DFT results

Formula & Space group & Theory & Remark & Result \\
\hline
CoTaTe$_2$ & No. 156 & r2SCAN+rVV10 & - & hydrostatic pressure coefficient of the energy gap -4.9 meV/GPa; computed volume deformation potential of the band gap a$_V$ 0.19 eV; computed direct-gap volume deformation potential a$_V$ -1.25 eV; incompressibility K 38.2 GPa \\
KN$_5$ & No. 62 & r2SCAN & - & hydrostatic pressure coefficient of the energy gap -26.2 meV/GPa; computed volume deformation potential of the band gap a$_V$ 0.46 eV; computed direct-gap volume deformation potential a$_V$ 0.40 eV; incompressibility K 17.4 GPa \\
SrZnOS & No. 186 & r2SCAN & - & hydrostatic pressure coefficient of the energy gap 50.8 meV/GPa; computed volume deformation potential of the band gap a$_V$ -3.53 eV; computed direct-gap volume deformation potential a$_V$ -3.53 eV; incompressibility K 69.5 GPa \\
Ba$_2$AuP & No. 166 & r2SCAN+rVV10 & - & hydrostatic pressure coefficient of the energy gap -18.8 meV/GPa; computed volume deformation potential of the band gap a$_V$ 0.56 eV; computed direct-gap volume deformation potential a$_V$ 0.18 eV; incompressibility K 30.0 GPa \\
ZnV$_2$O$_4$ & No. 1 & r2SCAN+U & - & hydrostatic pressure coefficient of the energy gap -11.0 meV/GPa; computed volume deformation potential of the band gap a$_V$ 2.07 eV; computed direct-gap volume deformation potential a$_V$ 1.85 eV; d(log moment)/d(log volume) 0.25; incompressibility K 189 GPa \\
La$_4$Co$_3$FeO$_{12}$ & No. 2 & r2SCAN+U & - & hydrostatic pressure coefficient of the energy gap -3.5 meV/GPa; computed volume deformation potential of the band gap a$_V$ 0.63 eV; d(log moment)/d(log volume) 0.66; incompressibility K 179 GPa \\
CsEr$_2$Ag$_3$Te$_5$ & No. 63 & r2SCAN+rVV10 & 4f levels left out & hydrostatic pressure coefficient of the energy gap -75.5 meV/GPa; computed volume deformation potential of the band gap a$_V$ 2.97 eV; computed direct-gap volume deformation potential a$_V$ 2.38 eV; incompressibility K 39.4 GPa \\
CH3CoNa3O7P2 & P21/m & r2SCAN+rVV10 & - & hydrostatic pressure coefficient of the energy gap -16.2 meV/GPa; computed volume deformation potential of the band gap a$_V$ 0.72 eV; computed direct-gap volume deformation potential a$_V$ 0.58 eV; d(log moment)/d(log volume) 0.03; incompressibility K 44.9 GPa \\
Ba2Sr3CaTe6 & C2/m & r2SCAN+rVV10 & - & hydrostatic pressure coefficient of the energy gap -68.4 meV/GPa; computed volume deformation potential of the band gap a$_V$ 2.43 eV; computed direct-gap volume deformation potential a$_V$ 2.24 eV; incompressibility K 35.5 GPa \\
Sr$_5$Ga$_6$O$_{14}$ & No. 14 & r2SCAN & - & hydrostatic pressure coefficient of the energy gap 41.7 meV/GPa; computed volume deformation potential of the band gap a$_V$ -3.94 eV; computed direct-gap volume deformation potential a$_V$ -3.97 eV; incompressibility K 94.5 GPa \\
Cs$_3$TaS$_4$ & No. 62 & r2SCAN+rVV10 & - & hydrostatic pressure coefficient of the energy gap -9.0 meV/GPa; computed volume deformation potential of the band gap a$_V$ 0.17 eV; computed direct-gap volume deformation potential a$_V$ 0.11 eV; incompressibility K 18.7 GPa \\
La2HfN2S2 & I4/mmm & r2SCAN & - & hydrostatic pressure coefficient of the energy gap -23.0 meV/GPa; computed volume deformation potential of the band gap a$_V$ 2.64 eV; computed direct-gap volume deformation potential a$_V$ 1.77 eV; incompressibility K 115 GPa \\
CuNiF$_4$ & No. 7 & r2SCAN+U & - & hydrostatic pressure coefficient of the energy gap -15.9 meV/GPa; computed volume deformation potential of the band gap a$_V$ 1.58 eV; computed direct-gap volume deformation potential a$_V$ 1.34 eV; d(log moment)/d(log volume) 0.11; incompressibility K 99.2 GPa \\
Janus SnSeS & P3m1 & r2SCAN+rVV10 & - & hydrostatic pressure coefficient of the energy gap -22.1 meV/GPa; computed volume deformation potential of the band gap a$_V$ 0.56 eV; computed direct-gap volume deformation potential a$_V$ -0.82 eV; incompressibility K 25.2 GPa \\
Ce(IO3)2F2 & Pna21 & r2SCAN & - & hydrostatic pressure coefficient of the energy gap 30.1 meV/GPa; computed volume deformation potential of the band gap a$_V$ -1.39 eV; computed direct-gap volume deformation potential a$_V$ -1.39 eV; incompressibility K 46.1 GPa \\
AgCoRuF$_6$ & No. 163 & r2SCAN+U & - & hydrostatic pressure coefficient of the energy gap -20.4 meV/GPa; computed volume deformation potential of the band gap a$_V$ 1.02 eV; computed direct-gap volume deformation potential a$_V$ 1.02 eV; d(log moment)/d(log volume) 0.03; incompressibility K 50.0 GPa \\
NiMn(SeO$_4$)$_2$ & No. 164 & r2SCAN+U & - & hydrostatic pressure coefficient of the energy gap -7.8 meV/GPa; computed volume deformation potential of the band gap a$_V$ 0.70 eV; computed direct-gap volume deformation potential a$_V$ 0.70 eV; d(log moment)/d(log volume) 0.06; incompressibility K 90.3 GPa \\
ReTeS & No. 216 & r2SCAN & - & hydrostatic pressure coefficient of the energy gap 24.5 meV/GPa; computed volume deformation potential of the band gap a$_V$ -1.97 eV; computed direct-gap volume deformation potential a$_V$ -0.30 eV; incompressibility K 80.3 GPa \\
HgSO$_4$ & No. 31 & r2SCAN & - & hydrostatic pressure coefficient of the energy gap 41.1 meV/GPa; computed volume deformation potential of the band gap a$_V$ -2.70 eV; computed direct-gap volume deformation potential a$_V$ -4.65 eV; incompressibility K 65.8 GPa \\
CaMnF$_4$ & No. 125 & r2SCAN+U & - & hydrostatic pressure coefficient of the energy gap 25.9 meV/GPa; computed volume deformation potential of the band gap a$_V$ -1.96 eV; computed direct-gap volume deformation potential a$_V$ -2.66 eV; d(log moment)/d(log volume) 0.06; incompressibility K 75.9 GPa \\
RbYS$_2$ & No. 166 & r2SCAN+rVV10 & - & hydrostatic pressure coefficient of the energy gap -41.6 meV/GPa; computed volume deformation potential of the band gap a$_V$ 2.02 eV; computed direct-gap volume deformation potential a$_V$ 1.48 eV; incompressibility K 48.6 GPa \\
Ga8As7P & F-43m & r2SCAN & - & hydrostatic pressure coefficient of the energy gap 106 meV/GPa; computed volume deformation potential of the band gap a$_V$ -7.90 eV; incompressibility K 74.2 GPa \\
K$_4$Cu$_4$OCl$_{10}$ & No. 15 & r2SCAN & - & hydrostatic pressure coefficient of the energy gap -11.9 meV/GPa; computed volume deformation potential of the band gap a$_V$ 0.20 eV; computed direct-gap volume deformation potential a$_V$ 0.20 eV; d(log moment)/d(log volume) 0.09; incompressibility K 16.5 GPa \\
Ni(NH$_3$)$_2$Cl$_2$ & No. 12 & r2SCAN+U+rVV10 & - & hydrostatic pressure coefficient of the energy gap -31.0 meV/GPa; computed volume deformation potential of the band gap a$_V$ 0.82 eV; computed direct-gap volume deformation potential a$_V$ 0.79 eV; d(log moment)/d(log volume) 0.02; incompressibility K 26.3 GPa \\
CsVO(SO$_4$)$_2$ & No. 14 & r2SCAN & - & hydrostatic pressure coefficient of the energy gap 40.5 meV/GPa; computed volume deformation potential of the band gap a$_V$ -0.97 eV; computed direct-gap volume deformation potential a$_V$ -0.96 eV; incompressibility K 23.9 GPa \\
SrFeCr$_2$O$_8$ & No. 12 & r2SCAN+U & - & hydrostatic pressure coefficient of the energy gap -39.8 meV/GPa; computed volume deformation potential of the band gap a$_V$ 2.73 eV; computed direct-gap volume deformation potential a$_V$ 2.24 eV; d(log moment)/d(log volume) -0.15; incompressibility K 68.6 GPa \\
GaGeS3 & C2/m & r2SCAN+rVV10 & - & hydrostatic pressure coefficient of the energy gap 4.5 meV/GPa; computed volume deformation potential of the band gap a$_V$ -0.09 eV; computed direct-gap volume deformation potential a$_V$ 0.02 eV; incompressibility K 20.0 GPa \\
C$_4$H$_9$CuNO$_3$ & No. 14 & r2SCAN+rVV10 & - & hydrostatic pressure coefficient of the energy gap -6.9 meV/GPa; computed volume deformation potential of the band gap a$_V$ 0.12 eV; computed direct-gap volume deformation potential a$_V$ 0.10 eV; d(log moment)/d(log volume) 0.05; incompressibility K 18.1 GPa \\
ThAgPO & P4/nmm & r2SCAN & - & hydrostatic pressure coefficient of the energy gap -32.4 meV/GPa; computed volume deformation potential of the band gap a$_V$ 4.00 eV; computed direct-gap volume deformation potential a$_V$ 2.91 eV; incompressibility K 123 GPa \\
Bi2NiAlO6 & R3 & r2SCAN+U & - & hydrostatic pressure coefficient of the energy gap -15.4 meV/GPa; computed volume deformation potential of the band gap a$_V$ 1.94 eV; computed direct-gap volume deformation potential a$_V$ 0.61 eV; d(log moment)/d(log volume) 0.32; incompressibility K 126 GPa \\
C$_{18}$H$_{13}$NO & No. 15 & r2SCAN+rVV10 & - & hydrostatic pressure coefficient of the energy gap -107 meV/GPa; computed volume deformation potential of the band gap a$_V$ 1.24 eV; computed direct-gap volume deformation potential a$_V$ 0.99 eV; incompressibility K 11.6 GPa \\
Zn4InGaO7 & P63/mmc & r2SCAN & - & hydrostatic pressure coefficient of the energy gap 16.2 meV/GPa; computed volume deformation potential of the band gap a$_V$ -2.66 eV; computed direct-gap volume deformation potential a$_V$ -2.66 eV; incompressibility K 164 GPa \\